Hf₂S₅SeTi [Cm], +4.5% uniaxial strain along [100], other dimensions held | PET-OMAD-S+D3(BJ) (machine-learned potential) | lowest optical phonon frequency at Γ (imaginary shown as negative): 55.29 1/cm
Ga₂Mn [P4/mmm] | HSE06 (remark: doubtful) | lowest optical phonon frequency at Γ (imaginary shown as negative): 63.31 1/cm
GaKSi [P6̄m2] | PBEsol | lowest optical phonon frequency at Γ (imaginary shown as negative): 92.78 1/cm
Al₃AsInSb₃ [R3m] | r2SCAN | lowest optical phonon frequency at Γ (imaginary shown as negative): 58.57 1/cm